DFT results

We ran BLYP on Cd8S5Te3 [Cm] and found that its calculated electronic gap between occupied and empty levels is 0.035 eV.
When Al2AgSrSi [Imm2] is calculated with r2SCAN+SOC, the E_form is -0.34 eV atom⁻¹.